First-principles data

ordered LiAl$_{0.5}$In$_{0.5}$Te$_2$ (I$\bar{4}$) by WC => computed band gap 1.79 eV
NiAs-type CrSb, (10$\bar{1}$0) slab, 10.1 Å thick film by AM05 (remark: doubtful: it includes the strain energy of another functional's geometry) => surface energy 1.18 J/m2
TlPbI$_3$ (Cmcm), neutral V$_{\mathrm{I}}$ (site 2 of 2), 30-atom supercell by DFT-PBEsol (remark: doubtful) => M$_{tot}$ per cell 0.500 μB, highest spin moment of any atom 0.068 μB
CsCl-type SiRu, neutral V$_{\mathrm{Ru}}$, 32-atom supercell by DFT-PBEsol => average outward breathing displacement of the defect's nearest neighbours -0.117 Å, maximum atomic displacement in the host lattice 0.117 Å